Calculated properties

Within transition-state theory on rev-vdW-DF2//r²SCAN+rVV10, the reaction Ru(EtCp)2 → Ru(EtCp)* + EtCp* (Ru(EtCp)2 = bis(ethylcyclopentadienyl)ruthenium) at a full inhibitor layer of butylsilane (bound by SiH3(nBu) → SiC4H11* + ½ H2; 6.1 per nm²) on bare Cu(111) surface (1.48 nm² cell, gas at 10 Pa) (remark: not checked against measurements; a surface atom is drawn up, over an unknown barrier; from a constrained structure, not a true saddle; its electronic state is in doubt; the final products' energy is unknown; with estimated vibrations) is found to have a log10 of the site-normalized net reaction rate in s⁻¹ at 150 °C, with competing channels neglected of -57.4, a log10 of the site-normalized net reaction rate in s⁻¹ at 250 °C, with competing channels neglected of -46.5 and a log10 of the site-normalized net reaction rate in s⁻¹ at 350 °C, with competing channels neglected of -39.1. The reaction [C6H5N]H* + Hf(OiPr)4 → [C6H5N]Hf(OiPr)3* + iPrOH (Hf(OiPr)4 = tetraisopropoxohafnium) at a full inhibitor layer of aniline (bound by aniline → C6H6N* + ½ H2; 2.7 per nm²) on bare W(110) surface (1.48 nm² cell, gas at 10 Pa) was studied in transition-state theory on rev-vdW-DF2//r²SCAN+rVV10 (remark: not checked against measurements; an unconfirmed saddle; the separated products may be too high; with estimated vibrations), where its log10 of the site-normalized net reaction rate in s⁻¹ at 150 °C, with competing channels neglected equals -3.7, its log10 of the site-normalized net reaction rate in s⁻¹ at 250 °C, with competing channels neglected equals -4.1 and its log10 of the site-normalized net reaction rate in s⁻¹ at 350 °C, with competing channels neglected equals -4.3. Within transition-state theory on HSE06-D3(BJ)//r²SCAN+rVV10, the reaction O-H* + Hf(NMe2)4 → O-Hf(NMe2)3* + HNMe2 (Hf(NMe2)4 = tetrakis(dimethylamido)hafnium) at a full inhibitor layer of (3-aminopropyl)triethoxysilane (bound by APTES + H* → SiC7H18NO2* + C2H6O; 1.7 per nm²), less one molecule per cell, on amorphous HfO2 surface with an OH density of 6.7 nm⁻² (1.19 nm² cell, gas at 10 Pa) (remark: not checked against measurements; one patch of a glass that a learned potential made; the reference layer relaxed to a lower form; with estimated vibrations) is found to have a log10 of the site-normalized net reaction rate in s⁻¹ at 150 °C, with competing channels neglected of 4.1, a log10 of the site-normalized net reaction rate in s⁻¹ at 250 °C, with competing channels neglected of 4.1 and a log10 of the site-normalized net reaction rate in s⁻¹ at 350 °C, with competing channels neglected of 3.7. Within transition-state theory on r²SCAN+rVV10, the reaction [C4H9Si]H* + Hf(NMe2)4 → [C4H9Si]Hf(NMe2)3* + HNMe2 (Hf(NMe2)4 = tetrakis(dimethylamido)hafnium) at a full inhibitor layer of butylsilane (bound by SiH3(nBu) → SiC4H10* + H2; 6.3 per nm²), less one molecule per cell, on bare Ru(0001) surface (1.57 nm² cell, gas at 10 Pa) (remark: not checked against measurements; from a constrained structure, not a true saddle; the final products' energy is unknown; the reference layer relaxed to a lower form; with estimated vibrations) is found to have a log10 of the site-normalized net reaction rate in s⁻¹ at 150 °C, with competing channels neglected of -92.7, a log10 of the site-normalized net reaction rate in s⁻¹ at 250 °C, with competing channels neglected of -76.3 and a log10 of the site-normalized net reaction rate in s⁻¹ at 350 °C, with competing channels neglected of -65.1.